Relaxed structures from a DFT study of the etch step *Ti + *OH + HF(g) + NH3(g) → *Ti-F + H2O(g) + NH3(g) (HF turning OH into H2O, with NH3 as the proton's relay, with its F going to Ti) on hydroxylated tetragonal SrTiO3(001), SrO-ended, with 3.3 OH that bridge two Sr and 3.3 lattice OH per nm²

They can include metastable forms and reference structures, such as a clean host or a free molecule. Learned potentials proposed many of the starting structures, and made any amorphous part.

A slab (FH20NO64Sr24Ti16), relaxed in r2SCAN+rVV10 with the first 52 atoms held:
126
Lattice="11.0046 0 0 0 11.0046 0 0 0 27.5" pbc="T T F"
H 7.202 3.811 6.001
H 1.052 4.454 6.001
H 1.699 9.312 6
H 6.559 9.95 6.001
O 7.132 3.881 6.954
O 1.125 4.382 6.954
O 1.627 9.383 6.953
O 6.628 9.88 6.954
H 2.567 8.441 7.75
H 5.689 10.823 7.749
H 8.071 2.937 7.75
H 0.185 5.322 7.752
O 5.189 0.32 8.47
O 8.568 2.433 8.471
O 10.689 5.822 8.472
O 3.065 7.939 8.47
Sr 2.659 0.046 8.571
O 10.838 0.168 8.592
O 2.918 2.586 8.591
Sr 0.096 2.71 8.569
Sr 5.461 2.849 8.569
Sr 2.797 5.41 8.571
Sr 8.16 5.549 8.572
O 5.336 5.67 8.591
O 8.421 8.091 8.593
Sr 5.598 8.211 8.57
Sr 10.963 8.352 8.569
Sr 8.299 10.91 8.571
O 6.912 4.096 10.231
O 1.341 4.164 10.23
O 1.41 9.598 10.231
O 6.843 9.667 10.232
Ti 10.989 0.018 10.427
O 6.875 1.38 10.446
Ti 2.769 2.735 10.428
O 9.629 4.127 10.438
Ti 5.487 5.519 10.428
O 1.373 6.882 10.445
Ti 8.273 8.237 10.431
O 4.128 9.629 10.438
Ti 5.491 0.014 10.511
O 1.373 1.379 10.488
Ti 8.268 2.739 10.513
O 4.128 4.127 10.488
Ti 10.993 5.516 10.512
O 6.875 6.882 10.488
Ti 2.765 8.243 10.513
O 9.63 9.63 10.49
O 4.135 1.363 10.721
O 9.615 1.387 10.721
O 4.112 6.889 10.72
O 9.636 6.866 10.723
Sr 2.703 0.037 12.438
Sr 0.053 2.706 12.424
Sr 5.467 2.803 12.428
O 2.59 2.907 12.425
O 8.117 2.922 12.428
O 5.66 5.35 12.43
O 0.141 5.352 12.431
Sr 2.79 5.449 12.435
Sr 8.2 5.542 12.436
Sr 5.553 8.216 12.431
Sr 10.968 8.31 12.434
O 2.599 8.413 12.436
O 8.106 8.408 12.437
O 5.643 10.842 12.422
O 0.152 10.853 12.447
Sr 8.296 10.955 12.442
O 4.151 1.38 14.141
O 4.126 6.906 14.146
O 9.646 1.417 14.164
O 9.657 6.884 14.165
Ti 5.485 0.001 14.346
Ti 8.24 2.72 14.342
Ti 10.987 5.507 14.332
O 1.389 1.368 14.382
O 6.907 1.359 14.353
Ti 2.775 2.723 14.433
O 4.112 4.142 14.357
O 9.613 4.153 14.446
Ti 5.476 5.507 14.438
O 1.385 6.874 14.424
O 6.889 6.862 14.381
Ti 2.757 8.234 14.36
Ti 8.26 8.238 14.438
O 4.12 9.645 14.436
O 9.619 9.65 14.396
Ti 0.001 0.003 14.458
O 6.892 4.079 14.637
O 1.332 4.162 14.608
O 6.837 9.646 14.618
O 1.4 9.594 14.652
Sr 0.024 2.714 16.184
O 10.838 0.193 16.312
O 5.279 0.343 16.337
O 2.91 2.635 16.267
Sr 5.451 2.861 16.345
Sr 2.764 5.386 16.298
Sr 8.168 5.547 16.282
O 5.31 5.651 16.275
O 8.404 8.091 16.279
Sr 5.59 8.183 16.298
Sr 10.939 8.329 16.298
Sr 8.267 10.896 16.306
Sr 2.733 0.037 16.364
O 8.518 2.417 16.389
O 10.729 5.801 16.417
O 3.067 7.939 16.395
H 8.053 2.944 17.116
H 0.175 5.238 17.105
H 2.515 8.421 17.097
H 5.715 10.806 17.082
O 7.163 3.915 17.922
O 1.517 9.282 17.906
O 6.582 9.867 17.914
O 1.06 4.199 18.004
H 0.567 0.844 18.225
H 1.134 2.411 18.639
F 3.377 0.556 18.774
H 1.837 9.34 18.808
H 6.343 10.033 18.827
H 2.381 0.945 18.922
N 1.102 1.407 18.903
H 7.221 3.83 18.875
H 0.846 4.575 18.862
H 0.641 1.321 19.801

A slab (FH15O63Sr24Ti16), relaxed in r2SCAN+rVV10 with the first 52 atoms held:
119
Lattice="11.0046 0 0 0 11.0046 0 0 0 27.5" pbc="T T F"
H 7.202 3.811 6.001
H 1.052 4.454 6.001
H 1.699 9.312 6
H 6.559 9.95 6.001
O 7.132 3.881 6.954
O 1.125 4.382 6.954
O 1.627 9.383 6.953
O 6.628 9.88 6.954
H 2.567 8.441 7.75
H 5.689 10.823 7.749
H 8.071 2.937 7.75
H 0.185 5.322 7.752
O 5.189 0.32 8.47
O 8.568 2.433 8.471
O 10.689 5.822 8.472
O 3.065 7.939 8.47
Sr 2.659 0.046 8.571
O 10.838 0.168 8.592
O 2.918 2.586 8.591
Sr 0.096 2.71 8.569
Sr 5.461 2.849 8.569
Sr 2.797 5.41 8.571
Sr 8.16 5.549 8.572
O 5.336 5.67 8.591
O 8.421 8.091 8.593
Sr 5.598 8.211 8.57
Sr 10.963 8.352 8.569
Sr 8.299 10.91 8.571
O 6.912 4.096 10.231
O 1.341 4.164 10.23
O 1.41 9.598 10.231
O 6.843 9.667 10.232
Ti 10.989 0.018 10.427
O 6.875 1.38 10.446
Ti 2.769 2.735 10.428
O 9.629 4.127 10.438
Ti 5.487 5.519 10.428
O 1.373 6.882 10.445
Ti 8.273 8.237 10.431
O 4.128 9.629 10.438
Ti 5.491 0.014 10.511
O 1.373 1.379 10.488
Ti 8.268 2.739 10.513
O 4.128 4.127 10.488
Ti 10.993 5.516 10.512
O 6.875 6.882 10.488
Ti 2.765 8.243 10.513
O 9.63 9.63 10.49
O 4.135 1.363 10.721
O 9.615 1.387 10.721
O 4.112 6.889 10.72
O 9.636 6.866 10.723
Sr 2.699 0.073 12.426
Sr 0.05 2.735 12.441
Sr 5.455 2.809 12.44
O 2.611 2.893 12.437
O 8.073 2.863 12.434
O 0.177 5.384 12.401
Sr 2.766 5.446 12.442
Sr 8.214 5.531 12.434
Sr 5.577 8.211 12.438
Sr 10.953 8.284 12.415
O 2.576 8.387 12.432
O 8.089 8.42 12.433
O 0.15 10.849 12.446
O 5.672 10.875 12.431
Sr 8.305 10.958 12.438
O 5.642 5.366 12.45
O 9.667 6.904 14.096
O 4.141 1.377 14.201
O 9.641 1.384 14.218
O 4.114 6.928 14.203
Ti 5.518 0.013 14.337
O 9.596 4.115 14.29
Ti 2.757 8.266 14.278
O 4.114 9.664 14.342
O 1.39 1.358 14.375
O 6.89 1.362 14.438
Ti 8.261 2.733 14.351
Ti 2.75 2.774 14.444
O 4.118 4.138 14.386
Ti 10.95 5.482 14.437
O 6.89 6.863 14.391
Ti 8.298 8.207 14.444
O 9.607 9.651 14.387
Ti 10.999 10.974 14.444
Ti 5.475 5.521 14.466
O 1.34 4.138 14.594
O 1.428 6.885 14.56
O 1.39 9.577 14.593
O 6.837 9.654 14.65
O 6.889 4.081 14.669
Sr 2.728 0.054 16.135
O 10.964 0.076 16.338
Sr 0.098 2.649 16.278
O 2.854 2.617 16.307
Sr 5.406 2.835 16.305
Sr 8.129 5.501 16.345
O 10.618 5.607 16.251
O 5.286 5.714 16.299
O 8.447 8.044 16.279
Sr 0.012 8.125 16.347
Sr 5.622 8.24 16.291
Sr 8.349 10.891 16.298
O 5.189 0.287 16.403
O 8.597 2.461 16.397
Sr 2.697 5.529 16.366
F 3.115 8.396 16.393
H 8.056 2.916 17.118
H 5.711 10.819 17.124
H 0.197 4.951 17.407
O 7.061 3.814 17.919
O 6.676 9.883 17.91
O 1.439 6.945 18.047
O 0.727 4.37 18.085
H 2.025 7.533 18.53
H 1.033 5.1 18.655
H 7.157 3.749 18.87
H 6.646 9.934 18.866

A slab (FH15O63Sr24Ti16), relaxed in r2SCAN+rVV10 with the first 52 atoms held:
119
Lattice="11.0046 0 0 0 11.0046 0 0 0 27.5" pbc="T T F"
H 7.202 3.811 6.001
H 1.052 4.454 6.001
H 1.699 9.312 6
H 6.559 9.95 6.001
O 7.132 3.881 6.954
O 1.125 4.382 6.954
O 1.627 9.383 6.953
O 6.628 9.88 6.954
H 2.567 8.441 7.75
H 5.689 10.823 7.749
H 8.071 2.937 7.75
H 0.185 5.322 7.752
O 5.189 0.32 8.47
O 8.568 2.433 8.471
O 10.689 5.822 8.472
O 3.065 7.939 8.47
Sr 2.659 0.046 8.571
O 10.838 0.168 8.592
O 2.918 2.586 8.591
Sr 0.096 2.71 8.569
Sr 5.461 2.849 8.569
Sr 2.797 5.41 8.571
Sr 8.16 5.549 8.572
O 5.336 5.67 8.591
O 8.421 8.091 8.593
Sr 5.598 8.211 8.57
Sr 10.963 8.352 8.569
Sr 8.299 10.91 8.571
O 6.912 4.096 10.231
O 1.341 4.164 10.23
O 1.41 9.598 10.231
O 6.843 9.667 10.232
Ti 10.989 0.018 10.427
O 6.875 1.38 10.446
Ti 2.769 2.735 10.428
O 9.629 4.127 10.438
Ti 5.487 5.519 10.428
O 1.373 6.882 10.445
Ti 8.273 8.237 10.431
O 4.128 9.629 10.438
Ti 5.491 0.014 10.511
O 1.373 1.379 10.488
Ti 8.268 2.739 10.513
O 4.128 4.127 10.488
Ti 10.993 5.516 10.512
O 6.875 6.882 10.488
Ti 2.765 8.243 10.513
O 9.63 9.63 10.49
O 4.135 1.363 10.721
O 9.615 1.387 10.721
O 4.112 6.889 10.72
O 9.636 6.866 10.723
Sr 2.692 0.074 12.429
Sr 0.046 2.706 12.444
Sr 5.453 2.812 12.439
O 2.596 2.907 12.437
O 8.091 2.881 12.436
O 0.192 5.378 12.441
Sr 2.796 5.441 12.443
O 5.645 5.36 12.442
Sr 8.184 5.539 12.449
Sr 5.576 8.216 12.435
Sr 10.939 8.305 12.429
O 2.565 8.379 12.423
O 8.106 8.401 12.433
O 0.146 10.856 12.437
O 5.681 10.873 12.419
Sr 8.298 10.958 12.442
O 4.14 1.36 14.163
O 9.626 1.369 14.213
O 4.113 6.916 14.157
O 9.668 6.874 14.151
Ti 5.492 0.022 14.324
O 9.64 4.109 14.325
Ti 2.745 8.26 14.275
O 4.131 9.651 14.321
O 1.375 1.374 14.371
O 6.884 1.378 14.426
Ti 8.243 2.742 14.36
O 4.148 4.115 14.382
Ti 10.966 5.479 14.364
O 6.881 6.872 14.385
Ti 8.274 8.23 14.45
O 9.62 9.635 14.373
Ti 10.992 11 14.441
Ti 2.749 2.79 14.472
Ti 5.44 5.543 14.474
O 1.413 6.893 14.568
O 1.408 9.595 14.568
O 6.854 9.662 14.629
O 6.915 4.096 14.669
O 1.361 4.173 14.665
Sr 2.718 0.03 16.154
O 10.955 0.056 16.327
O 2.91 2.535 16.281
Sr 0.094 2.659 16.306
Sr 5.415 2.838 16.302
Sr 8.094 5.536 16.348
O 5.287 5.738 16.3
O 8.413 8.073 16.282
Sr 10.991 8.214 16.322
F 3.136 8.348 16.32
Sr 5.622 8.269 16.298
Sr 8.34 10.903 16.29
O 5.187 0.277 16.384
O 8.578 2.454 16.398
O 10.58 5.655 16.356
Sr 2.635 5.621 16.54
H 8.053 2.925 17.117
H 0.082 5.22 17.109
H 5.717 10.827 17.114
O 7.062 3.839 17.917
O 0.998 4.209 17.942
O 6.68 9.919 17.913
O 1.443 7.258 18
H 1.021 6.8 18.732
H 7.131 3.77 18.871
H 0.972 4.365 18.887
H 6.618 9.977 18.867

A slab (FH15O63Sr24Ti16), relaxed in r2SCAN+rVV10 with the first 52 atoms held:
119
Lattice="11.0046 0 0 0 11.0046 0 0 0 27.5" pbc="T T F"
H 7.202 3.811 6.001
H 1.052 4.454 6.001
H 1.699 9.312 6
H 6.559 9.95 6.001
O 7.132 3.881 6.954
O 1.125 4.382 6.954
O 1.627 9.383 6.953
O 6.628 9.88 6.954
H 2.567 8.441 7.75
H 5.689 10.823 7.749
H 8.071 2.937 7.75
H 0.185 5.322 7.752
O 5.189 0.32 8.47
O 8.568 2.433 8.471
O 10.689 5.822 8.472
O 3.065 7.939 8.47
Sr 2.659 0.046 8.571
O 10.838 0.168 8.592
O 2.918 2.586 8.591
Sr 0.096 2.71 8.569
Sr 5.461 2.849 8.569
Sr 2.797 5.41 8.571
Sr 8.16 5.549 8.572
O 5.336 5.67 8.591
O 8.421 8.091 8.593
Sr 5.598 8.211 8.57
Sr 10.963 8.352 8.569
Sr 8.299 10.91 8.571
O 6.912 4.096 10.231
O 1.341 4.164 10.23
O 1.41 9.598 10.231
O 6.843 9.667 10.232
Ti 10.989 0.018 10.427
O 6.875 1.38 10.446
Ti 2.769 2.735 10.428
O 9.629 4.127 10.438
Ti 5.487 5.519 10.428
O 1.373 6.882 10.445
Ti 8.273 8.237 10.431
O 4.128 9.629 10.438
Ti 5.491 0.014 10.511
O 1.373 1.379 10.488
Ti 8.268 2.739 10.513
O 4.128 4.127 10.488
Ti 10.993 5.516 10.512
O 6.875 6.882 10.488
Ti 2.765 8.243 10.513
O 9.63 9.63 10.49
O 4.135 1.363 10.721
O 9.615 1.387 10.721
O 4.112 6.889 10.72
O 9.636 6.866 10.723
Sr 2.722 0.054 12.415
Sr 0.047 2.698 12.437
Sr 5.473 2.79 12.432
O 2.588 2.917 12.433
O 8.147 2.937 12.433
O 0.127 5.329 12.43
Sr 2.794 5.427 12.439
Sr 8.196 5.549 12.441
Sr 5.559 8.238 12.442
Sr 10.935 8.306 12.425
O 2.628 8.436 12.432
O 8.113 8.396 12.438
O 5.617 10.826 12.401
O 0.159 10.858 12.446
Sr 8.268 10.954 12.442
O 5.639 5.366 12.451
O 4.095 1.331 14.099
O 9.615 1.359 14.217
O 4.07 6.885 14.208
O 9.621 6.859 14.2
O 6.884 1.418 14.284
Ti 10.996 5.487 14.337
O 1.332 6.901 14.331
Ti 2.743 8.249 14.279
Ti 0.034 0.006 14.444
Ti 5.528 0.056 14.437
O 1.348 1.408 14.387
Ti 2.8 2.705 14.444
Ti 8.276 2.744 14.351
O 4.15 4.11 14.391
O 9.65 4.11 14.443
O 6.861 6.895 14.387
Ti 8.235 8.253 14.443
O 9.655 9.611 14.374
Ti 5.486 5.527 14.466
O 1.435 9.624 14.593
O 4.127 9.571 14.566
O 6.875 9.673 14.592
O 6.93 4.122 14.668
O 1.358 4.176 14.651
Sr 10.956 8.279 16.136
O 10.929 0.044 16.337
O 5.404 0.39 16.252
O 2.963 2.559 16.279
Sr 0.116 2.659 16.298
Sr 5.51 2.877 16.345
Sr 2.772 5.383 16.294
Sr 8.175 5.601 16.306
O 5.294 5.717 16.3
O 8.388 8.154 16.307
Sr 8.359 10.906 16.28
Sr 2.887 10.994 16.346
O 8.54 2.407 16.396
O 10.722 5.819 16.402
F 2.595 7.888 16.394
Sr 5.489 8.307 16.365
H 8.09 2.95 17.117
H 0.19 5.296 17.123
H 6.056 10.81 17.41
O 7.198 3.948 17.92
O 1.123 4.331 17.91
O 4.064 9.559 18.039
O 6.638 10.281 18.088
H 3.471 8.969 18.512
H 5.911 9.971 18.658
H 7.264 3.849 18.871
H 1.067 4.365 18.866

A slab (FH15O63Sr24Ti16), relaxed in r2SCAN+rVV10 with the first 52 atoms held:
119
Lattice="11.0046 0 0 0 11.0046 0 0 0 27.5" pbc="T T F"
H 7.202 3.811 6.001
H 1.052 4.454 6.001
H 1.699 9.312 6
H 6.559 9.95 6.001
O 7.132 3.881 6.954
O 1.125 4.382 6.954
O 1.627 9.383 6.953
O 6.628 9.88 6.954
H 2.567 8.441 7.75
H 5.689 10.823 7.749
H 8.071 2.937 7.75
H 0.185 5.322 7.752
O 5.189 0.32 8.47
O 8.568 2.433 8.471
O 10.689 5.822 8.472
O 3.065 7.939 8.47
Sr 2.659 0.046 8.571
O 10.838 0.168 8.592
O 2.918 2.586 8.591
Sr 0.096 2.71 8.569
Sr 5.461 2.849 8.569
Sr 2.797 5.41 8.571
Sr 8.16 5.549 8.572
O 5.336 5.67 8.591
O 8.421 8.091 8.593
Sr 5.598 8.211 8.57
Sr 10.963 8.352 8.569
Sr 8.299 10.91 8.571
O 6.912 4.096 10.231
O 1.341 4.164 10.23
O 1.41 9.598 10.231
O 6.843 9.667 10.232
Ti 10.989 0.018 10.427
O 6.875 1.38 10.446
Ti 2.769 2.735 10.428
O 9.629 4.127 10.438
Ti 5.487 5.519 10.428
O 1.373 6.882 10.445
Ti 8.273 8.237 10.431
O 4.128 9.629 10.438
Ti 5.491 0.014 10.511
O 1.373 1.379 10.488
Ti 8.268 2.739 10.513
O 4.128 4.127 10.488
Ti 10.993 5.516 10.512
O 6.875 6.882 10.488
Ti 2.765 8.243 10.513
O 9.63 9.63 10.49
O 4.135 1.363 10.721
O 9.615 1.387 10.721
O 4.112 6.889 10.72
O 9.636 6.866 10.723
Sr 2.702 0.063 12.423
Sr 0.048 2.703 12.441
Sr 5.47 2.819 12.444
O 2.601 2.904 12.431
O 8.135 2.923 12.434
O 0.127 5.32 12.419
Sr 2.79 5.429 12.437
O 5.643 5.37 12.445
Sr 8.194 5.548 12.441
Sr 5.559 8.208 12.447
Sr 10.939 8.311 12.428
O 2.637 8.442 12.43
O 8.098 8.41 12.437
O 5.62 10.809 12.432
O 0.153 10.862 12.44
Sr 8.299 10.958 12.447
O 4.109 1.323 14.136
O 9.624 1.367 14.215
O 4.064 6.873 14.187
O 9.625 6.855 14.168
O 6.877 1.393 14.301
Ti 10.997 5.51 14.325
O 1.331 6.891 14.309
Ti 2.754 8.264 14.284
Ti 0.017 0.013 14.448
Ti 5.541 0.048 14.36
O 1.357 1.401 14.38
Ti 2.79 2.723 14.445
Ti 8.276 2.761 14.36
O 4.15 4.11 14.382
O 9.641 4.109 14.431
O 6.865 6.887 14.388
O 9.649 9.616 14.37
Ti 5.473 5.556 14.478
Ti 8.231 8.256 14.459
O 1.354 4.167 14.629
O 1.426 9.613 14.576
O 4.128 9.569 14.572
O 6.856 9.674 14.646
O 6.924 4.11 14.666
Sr 10.97 8.281 16.14
Sr 2.834 0.023 16.33
O 10.952 0.048 16.333
O 5.345 0.425 16.32
O 2.943 2.597 16.278
Sr 0.109 2.671 16.291
Sr 2.755 5.378 16.293
Sr 8.178 5.595 16.303
O 5.28 5.707 16.305
O 8.447 8.109 16.283
Sr 8.36 10.9 16.338
O 8.544 2.418 16.394
Sr 5.491 2.91 16.355
O 10.727 5.816 16.383
F 2.586 7.856 16.366
Sr 5.482 8.368 16.494
H 8.087 2.954 17.116
H 0.186 5.296 17.114
H 5.838 10.917 17.058
O 7.195 3.952 17.918
O 1.101 4.339 17.91
O 6.772 10.073 17.924
O 3.909 9.617 18.002
H 3.342 9.034 18.513
H 6.178 10.077 18.68
H 7.263 3.861 18.869
H 1.042 4.375 18.866

A slab (FH15O63Sr24Ti16), relaxed in r2SCAN+rVV10 with the first 52 atoms held:
119
Lattice="11.0046 0 0 0 11.0046 0 0 0 27.5" pbc="T T F"
H 7.202 3.811 6.001
H 1.052 4.454 6.002
H 1.699 9.312 6
H 6.559 9.95 6.001
O 7.132 3.881 6.954
O 1.125 4.382 6.954
O 1.627 9.383 6.953
O 6.628 9.88 6.954
H 8.071 2.937 7.75
H 2.566 8.441 7.75
H 5.688 10.823 7.749
H 0.185 5.322 7.752
O 5.189 0.32 8.47
O 8.568 2.434 8.471
O 10.689 5.822 8.472
O 3.065 7.939 8.47
Sr 2.659 0.046 8.571
O 10.838 0.168 8.592
O 2.918 2.586 8.591
Sr 0.096 2.71 8.569
Sr 5.461 2.849 8.569
Sr 2.797 5.41 8.571
Sr 8.16 5.549 8.572
O 5.336 5.67 8.591
O 8.421 8.091 8.593
Sr 5.598 8.211 8.57
Sr 10.963 8.352 8.569
Sr 8.299 10.91 8.571
O 6.912 4.096 10.231
O 1.342 4.164 10.23
O 1.41 9.598 10.231
O 6.843 9.667 10.232
Ti 10.989 0.018 10.427
O 6.875 1.38 10.446
Ti 2.769 2.735 10.428
O 9.629 4.127 10.438
Ti 5.487 5.519 10.428
O 1.372 6.882 10.445
Ti 8.272 8.237 10.431
O 4.128 9.629 10.438
Ti 5.491 0.014 10.511
O 1.373 1.379 10.488
Ti 8.268 2.739 10.513
O 4.128 4.127 10.488
Ti 10.993 5.516 10.512
O 6.876 6.882 10.488
Ti 2.765 8.243 10.513
O 9.63 9.63 10.49
O 4.135 1.363 10.721
O 9.615 1.387 10.722
O 4.112 6.889 10.72
O 9.636 6.866 10.723
Sr 2.698 0.061 12.436
Sr 0.054 2.719 12.438
Sr 5.465 2.802 12.436
O 2.596 2.905 12.428
O 8.096 2.907 12.433
O 5.659 5.345 12.431
O 0.164 5.365 12.435
Sr 2.792 5.428 12.432
Sr 8.204 5.538 12.437
Sr 5.577 8.215 12.432
Sr 10.947 8.309 12.433
O 2.588 8.419 12.434
O 8.101 8.413 12.428
O 0.158 10.848 12.426
O 5.64 10.846 12.438
Sr 8.288 10.953 12.436
O 4.141 1.367 14.142
O 9.611 1.392 14.136
O 4.113 6.892 14.116
O 9.644 6.87 14.134
Ti 2.762 8.246 14.286
Ti 5.49 0.012 14.362
Ti 10.995 0.012 14.434
O 1.371 1.381 14.365
O 6.872 1.376 14.435
Ti 8.273 2.737 14.353
O 4.123 4.128 14.382
O 9.626 4.136 14.413
Ti 5.489 5.518 14.435
Ti 10.991 5.515 14.362
O 6.879 6.881 14.374
Ti 8.289 8.234 14.449
O 9.625 9.635 14.371
Ti 2.769 2.715 14.451
O 1.397 6.884 14.476
O 4.122 9.611 14.466
O 6.905 4.097 14.643
O 1.337 4.163 14.635
O 1.41 9.595 14.628
O 6.842 9.667 14.633
O 10.836 0.18 16.257
O 2.904 2.582 16.279
Sr 0.113 2.708 16.316
Sr 5.448 2.835 16.297
Sr 2.795 5.416 16.274
Sr 8.154 5.546 16.306
O 5.315 5.703 16.272
O 8.417 8.085 16.275
Sr 5.604 8.225 16.283
Sr 8.308 10.914 16.296
O 5.175 0.311 16.401
O 8.582 2.446 16.391
O 10.675 5.817 16.39
F 3.086 7.938 16.362
Sr 0.006 8.375 16.365
Sr 2.617 10.981 16.38
H 8.068 2.937 17.109
H 0.186 5.328 17.11
H 5.684 10.829 17.124
O 7.109 3.868 17.902
O 1.148 4.419 17.903
O 6.634 9.878 17.901
O 1.437 9.534 17.976
H 1.96 9.02 18.596
H 7.176 3.798 18.855
H 1.081 4.502 18.855
H 6.641 9.924 18.858

A slab (FH15O63Sr24Ti16), relaxed in r2SCAN+rVV10 with the first 52 atoms held:
119
Lattice="11.0046 0 0 0 11.0046 0 0 0 27.5" pbc="T T F"
H 7.202 3.811 6.001
H 1.052 4.454 6.001
H 1.699 9.312 6
H 6.559 9.95 6.001
O 7.132 3.881 6.954
O 1.125 4.382 6.954
O 1.627 9.383 6.953
O 6.628 9.88 6.954
H 2.567 8.441 7.75
H 5.689 10.823 7.749
H 8.071 2.937 7.75
H 0.185 5.322 7.752
O 5.189 0.32 8.47
O 8.568 2.433 8.471
O 10.689 5.822 8.472
O 3.065 7.939 8.47
Sr 2.659 0.046 8.571
O 10.838 0.168 8.592
O 2.918 2.586 8.591
Sr 0.096 2.71 8.569
Sr 5.461 2.849 8.569
Sr 2.797 5.41 8.571
Sr 8.16 5.549 8.572
O 5.336 5.67 8.591
O 8.421 8.091 8.593
Sr 5.598 8.211 8.57
Sr 10.963 8.352 8.569
Sr 8.299 10.91 8.571
O 6.912 4.096 10.231
O 1.341 4.164 10.23
O 1.41 9.598 10.231
O 6.843 9.667 10.232
Ti 10.989 0.018 10.427
O 6.875 1.38 10.446
Ti 2.769 2.735 10.428
O 9.629 4.127 10.438
Ti 5.487 5.519 10.428
O 1.373 6.882 10.445
Ti 8.273 8.237 10.431
O 4.128 9.629 10.438
Ti 5.491 0.014 10.511
O 1.373 1.379 10.488
Ti 8.268 2.739 10.513
O 4.128 4.127 10.488
Ti 10.993 5.516 10.512
O 6.875 6.882 10.488
Ti 2.765 8.243 10.513
O 9.63 9.63 10.49
O 4.135 1.363 10.721
O 9.615 1.387 10.721
O 4.112 6.889 10.72
O 9.636 6.866 10.723
Sr 2.697 0.062 12.434
Sr 0.054 2.717 12.436
Sr 5.465 2.803 12.435
O 2.596 2.903 12.428
O 8.101 2.912 12.433
O 5.659 5.347 12.431
O 0.16 5.363 12.437
Sr 2.791 5.427 12.433
Sr 8.202 5.54 12.438
Sr 5.578 8.213 12.432
Sr 10.947 8.307 12.435
O 2.59 8.421 12.433
O 8.101 8.41 12.429
O 5.639 10.842 12.438
O 0.158 10.85 12.426
Sr 8.287 10.951 12.437
O 4.141 1.364 14.139
O 9.613 1.395 14.136
O 4.114 6.895 14.116
O 9.642 6.866 14.139
Ti 2.761 8.239 14.285
Ti 5.484 0.013 14.361
Ti 10.999 0.007 14.434
O 1.371 1.381 14.37
O 6.872 1.38 14.422
Ti 8.27 2.728 14.352
O 4.125 4.128 14.378
O 9.631 4.136 14.431
Ti 5.492 5.514 14.438
Ti 10.986 5.515 14.362
O 6.879 6.882 14.38
O 9.627 9.635 14.366
Ti 2.767 2.72 14.452
O 1.397 6.886 14.465
Ti 8.287 8.24 14.452
O 4.124 9.611 14.473
O 6.908 4.102 14.643
O 1.342 4.163 14.634
O 1.412 9.598 14.628
O 6.845 9.667 14.634
O 10.83 0.173 16.256
O 2.915 2.584 16.277
Sr 0.1 2.701 16.304
Sr 5.456 2.842 16.301
Sr 2.785 5.411 16.279
Sr 8.169 5.553 16.3
O 5.306 5.698 16.272
O 8.425 8.095 16.277
Sr 5.594 8.219 16.277
Sr 8.302 10.903 16.308
O 5.185 0.32 16.397
O 8.568 2.433 16.393
O 10.693 5.829 16.397
F 3.073 7.929 16.36
Sr 0.02 8.384 16.375
Sr 2.626 10.989 16.374
H 8.067 2.94 17.11
H 0.186 5.325 17.119
H 5.682 10.822 17.119
O 7.126 3.886 17.899
O 1.138 4.39 17.9
O 6.611 9.864 17.901
O 1.459 9.551 17.98
H 1.958 9.053 18.632
H 7.191 3.823 18.853
H 1.087 4.418 18.857
H 6.583 9.915 18.858
